Calculated properties

rock-salt MgO with 6 Be for Mg in 16 formula units, lowest arrangement found, stress-free, space group P1 by r2SCAN+rVV10 (remark: not checked against measurements; the rock-salt cell is probably only metastable; the rock-salt cell is far from its ideal form) => mean distance between beryllium and its coordinating neighbours 1.665 angstrom, shortest Be–ligand distance 1.569 angstrom, CN_eff(Be) 3.7, largest deviation of Be from its ideal lattice site 1.04 angstrom, mean distance between magnesium and its coordinating neighbours 1.996 angstrom, shortest Mg–ligand distance 1.901 angstrom
a-Si₃N₄ with 4.3 NH₂/nm² and 4.3 NH/nm², reaction N-H* + Hf(MeCp)2Me2 → N-Hf(MeCp)Me2* + MeCpH (Hf(MeCp)2Me2 = dimethylbis(methylcyclopentadienyl)hafnium), 2.33 nm² cell by ωB97M-V//r2SCAN+rVV10 (remark: r2SCAN+rVV10 missed its lab check on barriers; its edge-sharing tetrahedra may be unusually reactive; one patch of a glass that a learned potential made; the slab has a lower form) => reaction barrier from the adsorbed state 1.98 eV, transition-state energy referenced to the reactants at infinite separation 1.01 eV
loss of Cl⁻ from CFCl₂Br on gas-phase electron attachment to leave neutral CFClBr by r2SCAN-D4//ωB97X-D3(BJ) (remark: not checked against measurements) => thermodynamic threshold energy at 0 K -0.55 eV
pseudomorphic Mo film on the bare Ti-terminated TiN(111) surface by r2SCAN+rVV10 => lower in-plane principal strain of the pseudomorphic layer, reference its own bcc (110) (tensile +) -5.0 %, ε1 relative to its own bcc (110) (principal misfit strains ε1 ≥ ε2, tension positive) 16.4 %, misfit strain εm, fcc (111) reference at equal volume per atom (tensile positive) 6.7 %
Ni3Al (space group Pm-3m), O trapped at a vacancy of Ni, O next to 4 Ni by r2SCAN (remark: run without spin, though r2SCAN would give the crystal moments) => O vibrational energy ħω (lowest of three modes, frozen host lattice) 40 meV, energy quantum of the second-highest of the three localised oxygen vibrations with the host held fixed 48 meV, ħω_max of the three O modes (fixed host) 48 meV
Pca2_1 HfO₂:(Al,Ti) with 6.25% Al and 3.12% Ti on the cation sublattice and 1.56% charge-compensating V_O on the O sublattice, stress-free, one quasi-random Hf29Al2TiO63 cell, single domain, axis 1 the long one and 3 along the polarization as counted from fluorite by HSE06 (remark: not checked against measurements) => piezoelectric coefficient e33 -1.58 C/m², piezoelectric coefficient e31 -2.49 C/m², piezoelectric coefficient e32 -1.78 C/m², piezoelectric coefficient e15 -0.42 C/m², piezoelectric coefficient e24 0.83 C/m²
dissociative electron ionisation of an isolated CF₃CH=CF₂ molecule into F⁺, neutral CF₃CHCF and 2 outgoing electrons, parent molecule: 1,1,3,3,3-pentafluoropropene by r2SCAN-D4//ωB97X-D3(BJ) => thermodynamic threshold energy at 0 K 22.90 eV
product complex (PC) for the ligand exchange TiBr₄(g) + AlI₃(g) → TiBr₃I(g) + AlBrI₂(g), singlet by ωB97X-D3(BJ) => Al–Br distance (bond formed in the reaction) 2.37 angstrom, MBO of the Al–Br bond that forms in the reaction 0.74
gas-phase reaction TaCl4(NEtMe) → TaCl4 + NEtMe by a collision-limit estimate on CCSD(T)//PBE0-D3(BJ) (remark: not checked against measurements) => upper bound on log10(k∞/s⁻¹) at 200 °C -15.6, upper bound on log10(k∞/s⁻¹) at 300 °C -9.5, upper bound on log10(k∞/s⁻¹) at 400 °C -5.2
zinc-blende SiGe, pair made of a phosphorus-for-germanium substitution and a silicon monovacancy (PGe–VSi), an ordered alloy, charge -1, spin 1, about C3v symmetry, nucleus: Si with 4 Ge at 2.40 Å, 6.17 Å from the atom with the most spin, mean of 3 alike by HSE06 (remark: the ground state is unsure; the isotropic part lacks core polarization) => isotropic hyperfine constant a(²⁹Si) -4.53 MHz, ²⁹Si dipolar hyperfine coupling T (A∥ = a_iso + 2T) -0.67 MHz
amorphous SiBCN (hydrogen content 8 at.%, cell composition Si₂₈B₂₄N₅₄C₈H₁₀), reaction B-N + H2O → B-OH + H-N of one molecule with one B-N bond, at one 1.43 Å bond picked as typical, with the attacked B bonded to 3 N, and the leaving N to 3 B at angles of 111° and 123° to the bond by r2SCAN+rVV10 (remark: this method missed its lab check on reaction energies; the glass is a bond-switching model; this glass's gap and easiest reactions may be those of defects; the attacked bond doesn't fully break) => ΔGr (T = 25 °C, pi = 1 bar for every gas) 0.82 eV, ΔGr (T = 400 °C, pi = 1 bar for every gas) 1.46 eV, ΔGr (T = 900 °C, pi = 1 bar for every gas) 2.28 eV
an N dangling bond (backed by two Si) with added F near the interface of nitrided SiO2 on Si(001), 2.0 Å into the amorphous SiO2 from interface 2 by r2SCAN (remark: one site in one model; the site was built around H, so may be tight; a lower structure may be missing; not checked against measurements) => binding energy (positive if bound) relative to interstitial F 5.5 Å into the amorphous SiO2 (Fermi level at the VBM of Si) -0.64 eV, binding energy (positive if bound) relative to interstitial F 5.5 Å into the amorphous SiO2 (Fermi level at mid-gap of Si) -1.40 eV, binding energy (positive if bound) relative to interstitial F 5.5 Å into the amorphous SiO2 (Fermi level at the CBM of Si) -2.16 eV
gas-phase reaction Ta(OMe)5 + H2S → Ta(OMe)4(SH) + MeOH by CCSD(T)//PBE0-D3(BJ) (remark: not checked against measurements; the saddle lies below the separated products; the barrier from the reactants' complex may be much higher) => enthalpy of activation, ΔH‡, at T = 298 K for a single step, with separated reactants as the zero of enthalpy 5.8 kJ mol⁻¹
CdF₂ (111), reaction Cd(CH3COO)* + F* → Cd vacancy + CdF(CH3COO)(g) at a top Cd atom (originally bonded to 7 F), 1.50 nm² cell by ωB97M-V//r2SCAN+rVV10 (remark: not checked against measurements) => desorption energy (E_des) of the etch product 4.66 eV
bare Ru(0001), reaction HfCp(NMe2)3 → C11H22HfN3* + H* (by C-H scission; HfCp(NMe2)3 = (cyclopentadienyl)tris(dimethylamido)hafnium) at a full inhibitor layer of N,N-dimethylaniline (bound by PhNMe2 → C8H10N* + ½ H2; 1.9 per nm²), 1.57 nm² cell by rev-vdW-DF2//r2SCAN+rVV10 (remark: not checked against measurements) => transition-state energy referenced to the reactants at infinite separation 0.77 eV, reaction barrier from the adsorbed state 1.44 eV, increase in TS energy caused by the inhibitor, relative to the uninhibited surface, each at its best site 3.10 eV
free pair of neutral aluminum and cesium atoms, lowest electronic state found, relative to the separate atoms by scalar-relativistic r2SCAN (remark: not checked against measurements) => interatomic potential energy U(r) at r = 0.25 Å 7567.2 eV, interatomic potential energy U(r) at r = 0.3 Å 5045.4 eV, interatomic potential energy U(r) at r = 0.35 Å 3478.4 eV, interatomic potential energy U(r) at r = 0.4 Å 2449.5 eV, interatomic potential energy U(r) at r = 0.45 Å 1776.5 eV, interatomic potential energy U(r) at r = 0.5 Å 1326.0 eV
the reaction CH2CNH* → CHCNH* + H* on Rh(111) by harmonic transition-state theory on RPBE//rev-vdW-DF2 => log10(kf/s⁻¹) at 200 °C 6.8, log10(kf/s⁻¹) at 300 °C 8.0, log10(kf/s⁻¹) at 400 °C 8.8, lg(k_rev/s⁻¹) at 300 °C, site-normalised, unit coverages 7.9, log10 of the reaction probability per incident gas molecule at 300 °C -0.3
fluorinated anatase TiO₂ (101) slab with 10.3 F atoms per square nanometre, reaction TiCl2* + F* + HCl(g) → TiCl3* + HF(g) at a top Ti atom (originally bonded to 4 O and 2 F), 1.16 nm² cell by rev-vdW-DF2//r2SCAN+rVV10 (remark: not checked against measurements; a state may be metastable) => reaction energy of the ligand's uptake 1.34 eV
low-density amorphous InGaZnO₄ (4.75 g/cm³) with an O vacancy, 168-atom sample no. 8 by r2SCAN + transition-state theory (remark: a learned potential made the glass; not checked against measurements; corrected for the glass's own relaxation; a lower path may be missing) => diffusion activation energy of the defect (charge state +2, 100–400 °C) 1.55 eV, Arrhenius pre-exponential of the diffusivity as log10(D0 in cm²/s), q = +2, T = 100–400 °C -2.3
AlN(101̄0) with NH₂ and H coadsorbed on all surface Al and N sites, respectively (one per site), reaction N-AlMe(OiPr)* + NH2 → N-Al(OiPr)(CH2)* + NH3 (hydrogen abstraction by a radical; following N-H* + AlMe2(OiPr) → N-AlMe(OiPr)* + CH4; the grafted Al is bonded to one N and one NH2 of the surface), 0.93 nm² cell by r2SCAN+rVV10 (remark: not checked against measurements) => E(separated products) − E(separated reactants) -0.46 eV, ΔE (separated reactants → adsorbed products, before desorption) -0.71 eV, gaseous product desorption energy 0.25 eV
OH-covered Cu₂O(100) (5.6 bridging OH per nm²), a model for native Cu oxide, tricarbonyl(trimethylenemethane)ruthenium adsorbed on a full inhibitor layer of butylphosphonic acid (bound by BuPO3H2 + OH* → PC4H10O3* + H2O; 5.6 per nm²), 1.43 nm² cell by HSE06-D3(BJ)//r2SCAN+rVV10 (remark: not checked against measurements) => molecular adsorption energy (negative if bound) -0.38 eV
iPrNH2 adsorbed on α-cristobalite SiO2(101) with 4.9 single silanols per nm², coverage 0.61 per nm², intact by rev-vdW-DF2//r2SCAN+rVV10 (remark: the same calculation in r2SCAN+rVV10 missed its lab check) => adsorption energy (negative if bound) -0.97 eV
the reactant complex of the gas-phase protolysis Ru(EtCp)(dmpd) + HCl → Ru(EtCp)Cl + Hdmpd, singlet; Hdmpd: 2,4-dimethyl-1,3-pentadiene, dmpd: 2,4-dimethylpentadienyl by r2SCAN-D4//ωB97X-D3(BJ) (remark: not checked against measurements) => enthalpy minus the summed enthalpies of the isolated reactants, all at 298 K -35.2 kJ mol⁻¹
amorphous indium gallium oxide (1:2 In:Ga) with one O replaced by F, at an O site originally bonded to Ga at 1.86 Å, Ga at 1.87 Å, Ga at 2.06 Å, Fermi level at the conduction band minimum, against ½F2 and ½O2 by HSE06 (relaxed in HSE06) (remark: a learned potential made the glass; not checked against measurements; one site in one model) => charged-state formation energy (q = +1) -0.67 eV
the reaction Ni(tmeda)* → Ni* + tmeda* on Ni-terminated δ-Ni2Si(100) (axes b < a < c), tmeda: tetramethylethylenediamine by harmonic transition-state theory on RPBE//rev-vdW-DF2 => log10(kf/s⁻¹) at 200 °C 7.6, log10(kf/s⁻¹) at 300 °C 8.7, log10(kf/s⁻¹) at 400 °C 9.4, lg(k_rev/s⁻¹) at 300 °C, site-normalised, unit coverages 9.1
a single Ti adatom on bare wurtzite ZnO(10-10), including any reaction with the surface by HSE06+D3(BJ)//r2SCAN+rVV10 (remark: the same calculation in r2SCAN+rVV10 missed its lab check; it reacts with the surface, and a lower structure may well be missing) => binding energy relative to the free atom (positive = bound) 6.35 eV
SmScO₃ perovskite, stress-free, space group Pnma, pseudocubic axes a ≤ b ≤ c, single domain at 0 K and fixed strain by LDA => εs along a 24.3, static permittivity εb 23.3, c-axis static κ 23.3
the gas-phase abstraction BCl3 + SiCl3 → BCl2 + SiCl4 by PBE0-D3(BJ)//ωB97X-D3(BJ) (remark: the same calculation in ωB97M-V missed its lab check on activation energies) => 298 K activation enthalpy for the doublet channel measured from the separated-reactant asymptote 50.2 kJ mol⁻¹
a shorted capacitor of polar (Pca21) Hf0.5Zr0.5O2 (001) between W(110) electrodes, 8 cation planes thick, ordered alloy, bcc W strained to fit the film, abrupt single-domain model, polarization counted from cubic fluorite, with Ta in place of all the outermost cations and 1/2 O added for each outermost cation at its top interface, polarized away from the top interface, planes counted from the interface that the polarization points away from by r2SCAN+rVV10 (remark: not checked against measurements) => cation ⟨q_Bader⟩ in cation layer 1 2.58 e, cation ⟨q_Bader⟩ in cation layer 2 2.67 e, cation ⟨q_Bader⟩ in cation layer 3 2.67 e, cation ⟨q_Bader⟩ in cation layer 4 2.67 e, cation ⟨q_Bader⟩ in cation layer 5 2.67 e, cation ⟨q_Bader⟩ in cation layer 6 2.67 e
gas-phase reaction MoCp2H2 → MoCp2 + H2 by PBE0-D3(BJ) (remark: not checked against measurements) => reaction enthalpy at 298 K 111.7 kJ mol⁻¹, ΔS of reaction at T = 298 K and p = 1 bar 155 J/(mol K)
amorphous In-Ga-Zn-O (In:Ga:Zn = 2:2:1), Zn atom (bonded to 5 O at 1.97 to 2.30 Å), defect-free, quenched sample 4 by r2SCAN with semicore states (remark: such values missed their lab check; a learned potential made the glass) => QCC C_Q for Zn-67 18.7 MHz
K (single atom) / free-standing pristine 1L GaS by RPBE on r2SCAN+rVV10 geometries (remark: not checked against measurements) => activation energy for penetration of the sheet from the site where it lands 4.43 eV